Pb2Cd2SSe3 (P1)
functional: mBEEF
calculated maximum gap around the Fermi energy: 1.735 eV
calculated ε(lowest unoccupied) − ε(highest occupied): 1.735 eV

orthorhombic Fe$_3$Co$_2$Pd$_4$Ni$_3$ (No. 25)
functional: DFT (r2SCAN)
N(E) within ~0.4 eV of E$_F$: 0.591 states/eV per atom
spin polarisation in the vicinity of the Fermi level: -53.96 %
maximum local spin moment: 3.386 μ_B

TiRh2Si (I4/mmm)
functional: HSE12s+SOC
calculated E$_{gap}$: 0.00 eV

VTiSi4 (F222), (110) surface, 4.0 Å film
functional: DFT-PBEsol
surface formation energy: 2.09 J m⁻²

tetragonal Cs$_2$PbCl$_2$At$_2$ (No. 139), (100) surface plane, 5.7 Å thin film
functional: hybrid DFT (HSE06)
calculated E$_{gap}$: 3.68 eV

cubic TaFe$_4$Zn (No. 216), neutral Zn-site vacancy (VZn), supercell size: 24 atoms
functional: HSE12
N(E) within ~0.4 eV of E$_F$: 0.428 states/eV per atom
spin polarisation in the vicinity of the Fermi level: -38.30 %
net spin magnetization integrated over the cell: 36.39 μ_B
maximum local spin moment: 2.929 μ_B

hexagonal Sr$_2$Au$_2$PAs (No. 187), (11$\bar{2}$0) surface plane, 6.6 Å thin film
functional: hybrid DFT (HSE06)
calculated direct band gap: 0.436 eV

MnFe2Ni (P3m1)
functional: MACE-MPA-0 (machine-learned potential)
remark: without LO-TO splitting
top zone-centre optical mode: 233 cm-1

monoclinic Ba$_3$Mg$_2$Al$_7$ (No. 12), neutral interstitial H atom (H$_{i}$), 36-atom supercell, elemental reference states
functional: DFT-PBEsol
defect formation enthalpy ΔH$_f$: -0.02 eV

orthorhombic RhCoCuAl$_3$ (No. 38), (010) surface plane, 8.3 Å thin film
functional: hybrid DFT (HSE06)
N(E) within ~0.2 eV of E$_F$: 0.251 states/eV per atom

VWNb2S8 (Pmm2, no. 25), neutral niobium vacancy (site 2 of 2), 24-atom cell
functional: DFT (r2SCAN)
maximum local spin moment: 0.615 μ_B

rhombohedral TaS$_2$H (No. 160), atomically thin sheet, 2-layer-thick film
functional: HSE06+D3
calculated direct band gap: 3.178 eV

MoRu$_2$, (0001)-oriented film, ~13 Å thick, outermost Ru replaced by Fe
functional: WC
E$_{vac}$ − E$_F$: 4.18 eV

TiSnPt2S8 (P3m1), neutral Pt vacancy (site 1 of 2), 36-atom cell
functional: hybrid DFT (HSE06)
calculated ε(lowest unoccupied) − ε(highest occupied): 0.000 eV
maximum local spin moment: 0.427 μ_B

Co4InSe8 (I-4m2), S substituting for Se (3-fold site), 1 in 16
functional: DFT-PBEsol
energy of substitution: -0.13 eV

tetragonal IrRh$_4$ (No. 87)
functional: DFT (LDA)
calculated E$_{gap}$: 0.00 eV

tetragonal Ti$_4$TaCo$_5$ (No. 123)
functional: DFT-PBEsol
E$_{form}$: -0.36 eV/atom

tetragonal AgIn$_8$ (No. 139), (100) surface plane, 9.8 Å thin film
functional: r2SCAN+rVV10
N(E) within ~0.2 eV of E$_F$: 0.355 states/eV per atom

trigonal RuIr (No. 164), (10$\bar{1}$0) surface plane, 4.7 Å thin film
functional: DFT (r2SCAN)
E$_{vac}$ − E$_F$: 5.21 eV

orthorhombic Y$_5$Ir$_2$Pb (No. 69), neutral Y-site vacancy (VY) (site 2 of 3), 32-atom supercell, elemental reference states
functional: DFT (r2SCAN)
defect formation enthalpy ΔH$_f$: 2.40 eV

arsenic telluride, atomically thin sheet
functional: DFT-PBEsol
E$_{vac}$ − E$_{VBM}$: 4.84 eV

tetragonal Ba$_3$Fe$_2$SnO$_9$ (No. 123), Zn substitutional on Fe (ZnFe), on 1 of 4 sublattice sites
functional: PBEsol+DMFT
largest persistent d-electron local moment in the paramagnet: 3.492 μ_B
largest unscreened (instantaneous) d-shell local moment: 3.683 μ_B

rock-salt lead selenide (No. 225), Na substitutional on Pb (NaPb), with 3.7% sodium
functional: DFT (r2SCAN)
lattice parameter a: 6.155 Å
doped-site bond distance d$_{avg}$, averaged over the 6 nearest neighbours: 3.075 Å
relative variation of the volume per atom: -1.079 %

strontium hydride iodide, Se substitutional on I (SeI) in a sheet, on 1 of 8 sublattice sites
functional: HISS
remark: doubtful
E$_{vac}$ − E$_{CBM}$: 5.31 eV